Simulation summary

Compound & Case & Theory & Remark & Quadrupole coupling C_Q of ¹⁷O [MHz] \\
\hline
amorphous InGaZnO$_{4}$ (a-InGaZnO$_{4}$) & O atom (bonded to 3 Ga and 1 Zn at 1.86 to 2.17 Å), defect-free quenched configuration #7 & HSE06 on r²SCAN geometries & such values missed their lab check; a learned potential made the glass; the sign means little, as η is near 1 & 4.00 \\